gas-phase dissociative electron attachment e⁻ + Ru(EtCp)Me(CO)2 → RuMe(CO)2 + EtCp⁻; ωB97M-V//ωB97X-D3(BJ) (remark: not checked against measurements); 0 K thermochemical limit for the reaction: 2.55 eV
gas-phase dissociative electron attachment e⁻ + HfCl3(dmp) → HfCl3⁻ + dmp, dmp: 3-dimethylaminopropyl; B2GP-PLYP-D3(BJ)//ωB97X-D3(BJ) (remark: not checked against measurements); 0 K thermochemical limit for the reaction: 2.96 eV
gas-phase dissociative ionization e⁻ + C6H5I → C6H4I (SMILES Ic1[c]cccc1) + H⁺ + 2 e⁻, parent molecule: iodobenzene; B2GP-PLYP-D3(BJ)//ωB97X-D3(BJ) (remark: this method's mean absolute error is over its lab check's limit); 0 K thermochemical limit for the reaction: 18.38 eV
ion-pair production in the gas phase (e + RuH2(PF3)2 → RuH(PF3)2⁺ + H⁻ + e); B2GP-PLYP-D3(BJ)//ωB97X-D3(BJ) (remark: not checked against measurements); 0 K thermochemical limit for the reaction: 9.51 eV
dissociative attachment process e + WSF → S⁻ + WF in the gas phase; r2SCAN-D4//ωB97X-D3(BJ) (remark: not checked against measurements); 0 K thermochemical limit for the reaction: 3.65 eV
the gas-phase dissociative ionization e⁻ + CHFBrI → CHFBr⁺ + I + 2 e⁻; CCSD(T)//ωB97X-D3(BJ); 0 K thermochemical limit for the reaction: 10.36 eV
dissociative electron attachment to gas-phase Ni(O2CH)2 producing Ni(O2CH)⁻ and O2CH; B2GP-PLYP-D3(BJ)//ωB97X-D3(BJ) (remark: not checked against measurements; a ground state's spin is unsure); 0 K thermochemical limit for the reaction: 3.02 eV
ion-pair production in the gas phase (e + IF3 → IF2⁺ + F⁻ + e); B2GP-PLYP-D3(BJ)//ωB97X-D3(BJ) (remark: not checked against measurements); 0 K thermochemical limit for the reaction: 9.44 eV